Computed values

With PBEsol, we obtain for SiC: 4H-SiC with 3 O added, structure c930fd an energy from the start of -0.88 eV.
With DFT-r2SCAN, we obtain for Si: silicon with 3 P added and 4 Si removed, in charge state +1, structure f8c87c an energy from the start of -2.38 eV.